First-principles data

Q: What does r²SCAN-D4/SMD//B3LYP-D4 give for the breaking of the Si-Si bond by HF in aqueous solution (SiGe modeled as the cluster SiF₃-Si(SiH₃)(GeH₃)₂) (3 extra explicit H2O, [etchant] = 1 M, associative pathway) (remark: this method missed its lab check)?
A: The complexation free energy at 25 °C (reactant complex minus separated reactants) is 26.2 kJ mol⁻¹, the G(first intermediate, adduct) − G(separated reactants) at 25 °C is 4.9 kJ mol⁻¹, the Gibbs free energy ΔG at 25 °C of the second transition state, in which the Si–Si bond breaks, referenced to infinitely separated reactants is 77.1 kJ mol⁻¹, the relative free energy of the bond-cleaved second intermediate bearing a new group on its center (25 °C, sum of isolated reactants set to zero) is 64.0 kJ mol⁻¹, the Gibbs free energy of TS3 (Si–O bond formation with H transfer) relative to the separated reactants at 25 °C is 61.5 kJ mol⁻¹ and the relative free energy of the product complex (PC) at 25 °C, with the sum of the isolated reactants set to zero is -82.7 kJ mol⁻¹.

Q: What does r²SCAN-D4/SMD//B3LYP-D4 give for aqueous HF etching of the Ge-O bond in a Ge(GeH₃)₂(OH)-OGeH₃ cluster modelling native germanium oxide (3 extra explicit H2O, [etchant] = 1 M, associative pathway) (remark: this method missed its lab check)?
A: The complexation free energy at 25 °C (reactant complex minus separated reactants) is 7.0 kJ mol⁻¹, the ΔG‡(TS1) vs. separated reactants (Ge–F formation + H transfer, 25 °C) is 44.7 kJ mol⁻¹, the Gibbs free energy change for forming the intermediate adduct from the separated reactants at 25 °C is 18.5 kJ mol⁻¹, the Gibbs free energy change ΔG on going from the separated reactants to the second TS (Ge–O scission) at 25 °C is 21.6 kJ mol⁻¹ and the relative free energy of the product complex (PC) at 25 °C, with the sum of the isolated reactants set to zero is 8.7 kJ mol⁻¹.

Task: estimate the ωB97M-V/C-PCM//B3LYP-D4 result for the aqueous cleavage of the Si-O bond of SiF3-OSiH3 (a cluster model of SiO2) by F⁻ (no further explicit waters, etchant at 1 mol/L, associative path) (remark: this method missed its lab check; with so few waters the separated reactants lie too high, so the etchant seems too reactive).
Answer: complexation free energy at 25 °C (reactant complex minus separated reactants) 17.4 kJ mol⁻¹, Gibbs free energy change for forming the intermediate adduct from the separated reactants at 25 °C -113.4 kJ mol⁻¹ and relative free energy of the product complex (PC) at 25 °C, with the sum of the isolated reactants set to zero 53.4 kJ mol⁻¹

Task: estimate the LC-ωPBE-D3(BJ)/SMD//B3LYP-D4 result for the aqueous cleavage of the Zr-O bond of ZrF3-OZr(OH)3 (a cluster model of ZrO2) by H2O2 (keeping its O-O bond) (3 further explicit waters, etchant at 1 mol/L, a path on which the metal first binds the new group) (remark: this method missed its lab check; includes the metal's uptake of water; the metal may hold too few waters; forms with a further bridge, which can be much lower, were left out).
Answer: complexation free energy at 25 °C (reactant complex minus separated reactants) -79.4 kJ mol⁻¹, Gibbs free energy of the first transition state (Zr-O bond formation) relative to the separated reactants at 25 °C -56.4 kJ mol⁻¹, ΔG of the first intermediate (bond unbroken, new non-aqua ligand on the metal) vs. separated reactants at 25 °C -92.8 kJ mol⁻¹, Gibbs free energy of the second transition state (H transfer) relative to the separated reactants at 25 °C -94.2 kJ mol⁻¹ and Gibbs free energy of the second intermediate (bond intact, new non-water ligand on the metal) relative to the separated reactants at 25 °C -113.8 kJ mol⁻¹

Task: estimate the LC-ωPBE-D3(BJ)/SMD//B3LYP-D4 result for the Si(NHSiH₃)(NH₂)₂-NH₂ + 2 HF reaction in water (Si–N cleavage, silicon nitride cluster model) (associative mechanism, 3 additional explicit waters, preformed etchant complex at 1 mol/L) (remark: this method missed its lab check).
Answer: complexation free energy at 25 °C (reactant complex minus separated reactants) -15.9 kJ mol⁻¹, Gibbs free energy of the first transition state (Si-F bond formation) relative to the separated reactants at 25 °C -2.7 kJ mol⁻¹, G(first intermediate, adduct) − G(separated reactants) at 25 °C -49.1 kJ mol⁻¹, ΔG(IM2) relative to isolated reactants (adduct, T = 25 °C) -49.4 kJ mol⁻¹, G_rel of the 2nd TS (2 H transfers, T = 25 °C, zero at isolated reactants) -46.3 kJ mol⁻¹ and free energy of adduct intermediate IM3 with respect to the isolated reactants at 25 °C -80.4 kJ mol⁻¹

Task: estimate the ωB97M-V/C-PCM//B3LYP-D4 result for Al–Sb oxidation by H₂O₂(aq) in AlSb modeled as the AlCl₂(H₂O)-SbH₂ cluster (explicit solvation by 3 extra waters, 1 molar etchant, oxidation in more than one elementary step) (remark: this method missed its lab check; includes the metal's uptake of water; the metal may hold too few waters).
Answer: complexation free energy at 25 °C (reactant complex minus separated reactants) 3.9 kJ mol⁻¹, Gibbs free energy of the first transition state (Al-O bond formation) relative to the separated reactants at 25 °C 11.4 kJ mol⁻¹, ΔG(separated reactants → intermediate) at 25 °C, with the bond still intact and a new ligand other than water on the metal -0.8 kJ mol⁻¹, Gibbs free energy of TS2 (Sb–O bond formation, Al–Sb and O–O bond cleavage, H transfer) relative to the separated reactants at 25 °C 33.3 kJ mol⁻¹ and relative free energy of the product complex (PC) at 25 °C, with the sum of the isolated reactants set to zero -431.7 kJ mol⁻¹

Task: estimate the r²SCAN-D4/SMD//B3LYP-D4 result for the titanium silicate model compound SiF₃-OTi(OH)₃ undergoing Si–O cleavage by H₃PO₄ in aqueous medium (3 extra explicit H2O, [etchant] = 1 M, associative pathway) (remark: this method missed its lab check; includes the metal's uptake of water; the metal may hold too few waters; forms with a further bridge, which can be much lower, were left out).
Answer: complexation free energy at 25 °C (reactant complex minus separated reactants) -2.0 kJ mol⁻¹, Gibbs free energy of the first transition state (Si-O bond formation) relative to the separated reactants at 25 °C 9.2 kJ mol⁻¹, G(first intermediate, adduct) − G(separated reactants) at 25 °C -16.2 kJ mol⁻¹, G_rel of the 2nd TS (2 H transfers, T = 25 °C, zero at isolated reactants) 22.6 kJ mol⁻¹, ΔG(IM2) relative to isolated reactants (adduct, T = 25 °C) 14.5 kJ mol⁻¹ and relative free energy of the product complex (PC) at 25 °C, with the sum of the isolated reactants set to zero 13.1 kJ mol⁻¹

Task: estimate the r²SCAN-D4/SMD//B3LYP-D4 result for the aqueous cleavage of the Ge-O bond of GeH(GeH3)2-OH (a cluster model of germanium) by water (+3 explicit H2O, pure H2O, associative) (remark: this method missed its lab check).
Answer: complexation free energy at 25 °C (reactant complex minus separated reactants) 9.3 kJ mol⁻¹, Gibbs free energy change for forming the intermediate adduct from the separated reactants at 25 °C 91.5 kJ mol⁻¹ and relative free energy of the product complex (PC) at 25 °C, with the sum of the isolated reactants set to zero 7.8 kJ mol⁻¹